First-principles data

PET-OMat-S (machine-learned potential) gives monoclinic ZnSnO$_{3}$ in C2/m (+1.5% strain applied along the [001] axis) a volume of 12.9 Å³/atom.
PBEsol gives W3Mo2C5 in Cm (+0.75% biaxial strain in the (100) plane) a volume of 10.4 Å³/atom.